Simulation summary

According to DFT-PBEsol, the (010) surface of Sn2SiGe3 (space group Cm) (8.5 Å film, hydrogen-capped) has a conduction band minimum below the vacuum level of 3.68 eV.
According to DFT (r2SCAN), the neutral point defect V_{Mg} (site 1 of 2) in CaMg₃H₈ (space group Immm, #71) (calculated in a cell of 24 atoms) has an average outward breathing displacement of the defect's nearest neighbours of 0.397 Å and a maximum atomic displacement in the host lattice of 0.880 Å.
According to DFT (r2SCAN), Ga₃PAs₂ (space group P6₃mc, #186) (remark: doubtful: it includes the strain energy of another functional's geometry) has a formation energy per atom of -0.46 eV per atom.
At the DFT-PBE level, the (010) surface plane of tantala (Ta₂O₅) (space group Pmmn, #59) (film thickness 6.6 Å) shows a mean NN distance of 1.939 Å, a slab thickness between the outermost nuclei of 4.569 Å and a minimum atomic pair distance r_min of 1.891 Å.